Calculations on tetragonal PdLiH (P4/mmm) with r2SCAN meta-GGA yield a mean atomic volume of 10.1 Å³ per atom.

With r2SCAN meta-GGA, we obtain for tetragonal GaZn₂CoCa (P4/mmm) a mean atomic volume of 18.8 Å³ per atom.

With r2SCAN+rVV10, we obtain for orthorhombic PaK₃Te₄ (Cmmm) a mean atomic volume of 38.3 Å³ per atom.

With r2SCAN+rVV10, we obtain for monoclinic ThK₃Cl₇ (Cm) a mean atomic volume of 32.1 Å³ per atom.

Calculations on orthorhombic SnPd₃La₄ (Pmm2) with r2SCAN meta-GGA yield a mean atomic volume of 27.4 Å³ per atom.

With r2SCAN meta-GGA, we obtain for orthorhombic Au₃CuMg₂ (Cmmm) a mean atomic volume of 16.4 Å³ per atom.

With r2SCAN+U, we obtain for monoclinic RuCoLaSrO₆ (Pc) a mean atomic volume of 12.3 Å³ per atom.

With r2SCAN meta-GGA, we obtain for orthorhombic IrRu₂W (Amm2) a mean atomic volume of 14.2 Å³ per atom.

With r2SCAN meta-GGA, we obtain for La2In3Ga (Pmm2) a mean atomic volume of 28.3 Å³ per atom.

Calculations on Ba2Cu6P3 (P-62m) with r2SCAN meta-GGA yield a mean atomic volume of 20.0 Å³ per atom.

Calculations on tetragonal Sn₂InZn₂ (P4/mbm) with r2SCAN meta-GGA yield a mean atomic volume of 22.1 Å³ per atom.

With r2SCAN meta-GGA, we obtain for PdRhTe3 (Cmc21) a mean atomic volume of 23.4 Å³ per atom.